When a Si dangling bond (backed by three O) with added O near the interface of SiO2 on Si0.5Ge0.5(001) strained to Si (distance from interface 2 into the amorphous SiO2: 3.2 Å) is calculated with HISS (remark: one site in one model; shallow levels aren't counted; a lower structure may be missing; the passivant also bonds to other atoms), the stable charge from the valence band maximum to the conduction band minimum of Si0.5Ge0.5 is -1 e.